Computed values

orthorhombic Zn2CdMgO4(010) surface in Amm2, 3.9-Å-thick slab
functional: PBE+D3
remark: doubtful: it includes the strain energy of another functional's geometry
surface energy: 2.69 J m⁻²

AgO in P21/c, (001) surface, 10.7 Å film
functional: revTPSS
remark: doubtful: it includes the strain energy of another functional's geometry
surface energy: 0.89 J m⁻²

rock-salt TiC in Fm-3m, (001) surface, 4.3 Å film
functional: DFT (PBE)
surface energy: 1.77 J m⁻²
experiment: TiC (Fm-3m): mean surface energy = 1.19 J/m² (face)

quartz (SiO2) in P3_221, (0001)-oriented surface, 5.5-Å-thick slab
functional: PBE+D3(BJ)
surface energy: 2.40 J m⁻²
experiment: SiO2 (quartz, P3121): mean surface energy = 0.78 J/m² (powder)